Simulation summary

Calculations on In3GaAlAs5 (space group R3m) with MACE-MPA-0 (machine-learned potential) yield a Hill-averaged shear modulus GH of 23.02 GPa, a Young's modulus (Voigt–Reuss–Hill average) of 60.66 GPa, an elastic modulus C11 of 92.81 GPa, an elastic modulus C12 of 39.30 GPa, an elastic modulus C13 of 32.29 GPa and an elastic modulus C33 of 104.8 GPa.
With DFT (LDA), we obtain for In2TeSe (space group P63mc, No. 186) a Hill-averaged shear modulus GH of 13.37 GPa, a Young's modulus (Voigt–Reuss–Hill average) of 34.40 GPa, an elastic modulus C11 of 61.62 GPa, an elastic modulus C12 of 19.53 GPa, an elastic modulus C13 of 13.40 GPa and an elastic modulus C33 of 35.66 GPa.
Measurements on ZnO (P63mc) find a shear modulus of 45.5 GPa (single crystal, 298 K). Measurements on ZnO (hexagonal, P63mc) find a Young's modulus of 122 GPa (polycrystal, 293 K). Measurements on ZnO (wurtzite, P63mc) find a Poisson's ratio of 0.35 (single crystal, average computed from measured stiffnesses). Calculations on ZnO (space group F-43m) with vdW-DF yield a Hill-averaged shear modulus GH of 49.36 GPa, a Young's modulus (Voigt–Reuss–Hill average) of 132.5 GPa, an elastic modulus C11 of 175.2 GPa, an elastic modulus C12 of 122.9 GPa, an elastic modulus C44 of 75.38 GPa and a Hill-averaged Poisson ratio of 0.343.
With MACE-MPA-0 (machine-learned potential), we obtain for YCuCoP2 (space group I-4m2, No. 119) a Hill-averaged shear modulus GH of 54.97 GPa, a Young's modulus (Voigt–Reuss–Hill average) of 139.4 GPa, an elastic modulus C11 of 226.7 GPa, an elastic modulus C12 of 73.47 GPa, an elastic modulus C13 of 60.85 GPa and an elastic modulus C33 of 113.1 GPa.
When FeCoNi (fcc, Fm-3m) is measured, the shear modulus is 62.1 GPa and the Young's modulus is 162.3 GPa (tensile test). Calculations on FeCoNi (space group P3m1, No. 156) with EAM (force field) yield a Hill-averaged shear modulus GH of 55.36 GPa, a Young's modulus (Voigt–Reuss–Hill average) of 148.5 GPa, an elastic modulus C11 of 273.5 GPa, an elastic modulus C12 of 114.4 GPa, an elastic modulus C13 of 82.28 GPa and an elastic modulus C33 of 297.8 GPa.
Calculations on Mg3ZnO4 (space group P-43m) with rigid-ion Morse (force field) yield a Hill-averaged shear modulus GH of 31.81 GPa, a Young's modulus (Voigt–Reuss–Hill average) of 88.14 GPa and a ΔH_mix relative to ZnO (F-43m) and MgO (F-43m) of -0.17 meV atom⁻¹.
With Stillinger-Weber (force field), we obtain for ZnCd3Te3Se (space group R3m, No. 160) a Hill-averaged shear modulus GH of 22.15 GPa, a Young's modulus (Voigt–Reuss–Hill average) of 57.56 GPa, a max. Γ phonon freq. (computed cell) of 278.2 1/cm and a ΔH_mix relative to ZnCd3Te4 (P-43m) and ZnCd3Se4 (P-43m) of 10.15 meV atom⁻¹.
Calculations on Ta3Nb3C2N4 (space group Cm, No. 8) with PET-OMat-S (machine-learned potential) yield a Hill-averaged shear modulus GH of 159.8 GPa, a Young's modulus (Voigt–Reuss–Hill average) of 403.8 GPa, a max. Γ phonon freq. (computed cell) of 715.1 1/cm, a ΔH_mix relative to Ta3CN2 (Amm2) and Nb3CN2 (Amm2) of -0.458 meV atom⁻¹, a Hill-averaged Poisson ratio of 0.263 and a longitudinal sound speed in the polycrystalline material of 6.872 km s⁻¹.